| Compound | System | Method | Remark | Result |
|---|---|---|---|---|
| clean C54-TiSi2(001) | C atom (bonded to 2 H, C and Al, and to Ti of the surface) of intact adsorbed AlEt3, coverage 0.64 per nm² | r2SCAN on r2SCAN+rVV10 geometries | the thin slab distorts; the surface is metastable, as it has a lower form | C Bader charge (ground state) -0.71 e; QTAIM charge of C in the presence of the core hole, including the hole's charge -1.35 e; Bader electrons gained by the adsorbate upon core-hole creation (overestimates the charge transfer) 0.44 |
| a-InGaO (In:Ga = 1:2) | metal with a share of the trapped electrons at an O vacancy (charge 0) | DFT (r2SCAN) | such values missed their lab check; a learned potential made the glass | average magnitude of C_Q(⁷¹Ga) over 9 such Ga sites 18.5 MHz; ⁷¹Ga nuclear quadrupole coupling constant C_Q (smallest absolute value, 9 sites with Ga in that position) 9.4 MHz; magnitude of the strongest ⁷¹Ga NMR quadrupolar coupling C_Q among 9 such Ga sites 26.8 MHz; 1σ spread of the ⁷¹Ga NQCC (C_Q, absolute value) across 9 Ga-occupied sites 5.1 MHz |
| amorphous Al2O3 with 7.2 OH per 100 Å² of surface | inhibitor layer of chlorotrimethylsilane (bound by SiMe3Cl + H* → SiC3H9* + HCl), 1.11 nm² cell | HSE06-D3(BJ)//r2SCAN+rVV10 | r2SCAN+rVV10 missed its lab check on layers' densities and losses; one patch of a glass that a learned potential made; the slab has a lower form | reaction energy per additional molecule on increasing the coverage from 0 to 0.9 nm⁻² -0.46 eV; reaction energy per additional molecule on increasing the coverage from 0.9 to 1.8 nm⁻² -0.47 eV; reaction energy per additional molecule on increasing the coverage from 1.8 to 2.7 nm⁻² -0.38 eV; reaction energy per additional molecule on increasing the coverage from 2.7 to 3.6 nm⁻² 0.39 eV |
| post-reaction complex of the ligand exchange Al(CH3)2Cl + AlH3 → AlH(CH3)2 + AlH2Cl in the gas phase | singlet | PW6B95-D3(BJ)//ωB97X-D3(BJ) | not checked against measurements | H_rel (298 K, separated reactants as zero) -133.0 kJ mol⁻¹ |